At the r2SCAN level, Sc₄BiAsTe₂ (P2/m) shows a CIELAB lightness L* of 65, a CIELAB a* of 2, a CIELAB b* of -2 and a C* of 3.
At the r2SCAN level, Ag2In2Ga (C2/m) shows a CIELAB lightness L* of 92, a CIELAB a* of -1, a CIELAB b* of 0.00 and a C* of 1.
According to r²SCAN+rVV10, Ba₃Pt₂ (R3̄m) has a CIELAB lightness L* of 57, a CIELAB a* of -1, a CIELAB b* of -12 and a C* of 12.
At the r2SCAN level, AuSnP₂ (C2/m) shows a CIELAB lightness L* of 75, a CIELAB a* of -1, a CIELAB b* of 1 and a C* of 1.
According to r2SCAN, LaRu2SiP (I4mm) has a CIELAB lightness L* of 72, a CIELAB a* of -5, a CIELAB b* of 4 and a C* of 6.
At the r2SCAN level, Cu₂IrS₄ (Imma) shows a CIELAB lightness L* of 62, a CIELAB a* of 0.00, a CIELAB b* of -4 and a C* of 4.
According to r2SCAN, SrCu2GaAl2 (Cmcm) has a CIELAB lightness L* of 81, a CIELAB a* of 0.00, a CIELAB b* of 0.00 and a C* of 0.00.
At the r2SCAN level, ScTiFeCo (F4̄3m) shows a CIELAB lightness L* of 77, a CIELAB a* of 1, a CIELAB b* of -3 and a C* of 3.
At the r²SCAN+rVV10 level, ZrTeS (C2/m) shows a CIELAB lightness L* of 71, a CIELAB a* of 1, a CIELAB b* of 16 and a C* of 16.
At the r2SCAN level, AgSbSe₂ (R3̄m) shows a CIELAB lightness L* of 82, a CIELAB a* of 2, a CIELAB b* of -4 and a C* of 5.
At the r2SCAN level, Ca3YPd4 (P4/mmm) shows a CIELAB lightness L* of 83, a CIELAB a* of 1, a CIELAB b* of 17 and a C* of 17.
At the r2SCAN level, Fe₄Rh (I4/mmm) shows a CIELAB lightness L* of 79, a CIELAB a* of -3, a CIELAB b* of 1 and a C* of 3.
At the r2SCAN level, Cu₂Se₃S (Pm) shows a CIELAB lightness L* of 57, a CIELAB a* of 1, a CIELAB b* of -14 and a C* of 14.
According to r2SCAN, MnPd₂Pt₅ (I4/mmm) has a CIELAB lightness L* of 88, a CIELAB a* of -1, a CIELAB b* of 5 and a C* of 5.
At the r2SCAN level, Sr₂Ru₂Ga₂C (C2/m) shows a CIELAB lightness L* of 72, a CIELAB a* of 0.00, a CIELAB b* of -1 and a C* of 1.
At the r2SCAN level, La₂Cu₄InAl₃ (P4̄m2) shows a CIELAB lightness L* of 76, a CIELAB a* of 1, a CIELAB b* of -2 and a C* of 2.